First-principles data

1. FeRh2Sn (I4/mmm), neutral Fe-on-Sn antisite, 32-atom cell, from the pure elements: MS-B86bl (remark: doubtful: it includes the strain energy of another functional's geometry) defect formation energy 1.27 eV